{"formula": "bare monoclinic HfO2(-111)", "case": "surface Hf atom (bonded to 6 O, and to O of the adsorbate; 1.3 Å below the adsorbate-free surface's top heavy atom) beside intact adsorbed H2O, coverage 0.76 per nm²", "xc": "HSE06 ΔSCF on r²SCAN+rVV10 geometries", "remark": "its lab check passed, but had no case like this; at best metastable, as a reacted form is lower; less sure for a transition metal in a compound", "Hf 4f7/2 core-level shift with respect to the substrate line [eV]": 0.11}